Computed values

compound	case	functional	remark	result
bare W(110)	inhibitor layer of isopropanol (bound by iPrOH → C3H7O* + ½ H2), 1.48 nm² cell	optB88-vdW//r2SCAN+rVV10	r2SCAN+rVV10 missed its lab check on layers' densities and losses	reaction energy per added molecule (from 0 to 0.7 per nm²) -1.84 eV; reaction energy per added molecule (from 0.7 to 1.3 per nm²) -1.90 eV; reaction energy per added molecule (from 1.3 to 2 per nm²) -1.88 eV; reaction energy per added molecule (from 2 to 2.7 per nm²) -1.79 eV; reaction energy per added molecule (from 2.7 to 3.4 per nm²) -1.56 eV; reaction energy per added molecule (from 3.4 to 4 per nm²) -1.14 eV
a-Al2O3 (7.2 OH/nm²)	inhibitor layer of benzenethiol (bound by PhSH + OH* → C6H5S* + H2O), 1.11 nm² cell	HSE06-D3(BJ)//r2SCAN+rVV10	r2SCAN+rVV10 missed its lab check on layers' densities and losses; one patch of a glass that a learned potential made; the slab has a lower form	reaction energy per added molecule (from 0 to 0.9 per nm²) -0.48 eV; reaction energy per added molecule (from 0.9 to 1.8 per nm²) -0.30 eV
bare Cu(111)	inhibitor layer of octylphosphonic acid (bound by OctPO3H2 → PC8H18O3* + ½ H2), 1.48 nm² cell	r2SCAN+rVV10	this method missed its lab check on layers' densities and losses	reaction energy per added molecule (from 4 to 4.7 per nm²) -1.75 eV; reaction energy per added molecule (from 4.7 to 5.4 per nm²) -1.61 eV; reaction energy per added molecule (from 5.4 to 6.1 per nm²) 0.81 eV
α-SiO2(0001) (quartz) bearing 9.7 geminal Si-OH groups per nm²	ordered monolayer of the aminosilane C16H37NSi (O-H* + R-SiMe2(NMe2) → O-SiMe2R* + HNMe2, R = dodecyl)	optB88-vdW on rev-vdW-DF2 geometries	not checked against measurements; a small difference, which magnifies errors	reaction energy per added molecule (on going from 1.95 to 2.44 per nm², negative if favourable) -1.6 eV; reaction energy per added molecule (on going from 2.44 to 3.25 per nm², negative if favourable) -0.7 eV
unmodified molybdenum (110)	ordered monolayer of the alkyne C12H5F17 (R-C≡CH → RCC* + ½ H2, R = 1H,1H,2H,2H-perfluorodecyl)	BEEF-vdW on rev-vdW-DF2 geometries	not checked against measurements; a small difference, which magnifies errors	reaction energy per added molecule (on going from 2.38 to 2.86 per nm², negative if favourable) -4.0 eV; reaction energy per added molecule (on going from 2.86 to 3.58 per nm², negative if favourable) -3.8 eV
bare monoclinic HfO2(-111) substrate	ordered monolayer of the phosphonic acid C8H19O3P (R-PO(OH)2 → RPO3H* + H*, R = octyl, H* on a surface anion)	optB88-vdW on rev-vdW-DF2 geometries	not checked against measurements; a small difference, which magnifies errors; at one density or more, a proton has passed between the heads, so the equation gives their average form; at one density or more, protons moved, so the layer isn't quite the equation's product	reaction energy per added molecule (on going from 2.29 to 4.58 per nm², negative if favourable) -2.7 eV
clean (100) facet of TiN	ordered monolayer of the phosphonic acid C2H7O3P (R-PO(OH)2 → RPO3H* + ½ H2, R = ethyl)	r2SCAN+rVV10 on rev-vdW-DF2 geometries	not checked against measurements; a small difference, which magnifies errors	reaction energy per added molecule (on going from 3.20 to 3.74 per nm², negative if favourable) -3.1 eV; reaction energy per added molecule (on going from 3.74 to 4.48 per nm², negative if favourable) -3.6 eV
unmodified ruthenium (0001)	ordered monolayer of the sulfonic acid C8H18O3S (R-SO3H → RSO3* + ½ H2, R = octyl)	r2SCAN+rVV10 on rev-vdW-DF2 geometries	not checked against measurements; a small difference, which magnifies errors	reaction energy per added molecule (on going from 3.17 to 3.97 per nm², negative if favourable) -3.1 eV; reaction energy per added molecule (on going from 3.97 to 4.54 per nm², negative if favourable) -3.2 eV